Computed values

When a Ta atom occupying a Hf lattice site neighboring a C atom occupying an O lattice site in monoclinic hafnium oxide is calculated with HSE06 hybrid DFT (remark: the host may rearrange around C_O–Ta_Hf(+5); C_O–Ta_Hf(+5) may not be converged), the metastable (6+/5+) defect level above the top of the valence band is 1.02 eV and the metastable (6+/5+) defect level below the bottom of the conduction band is 4.66 eV.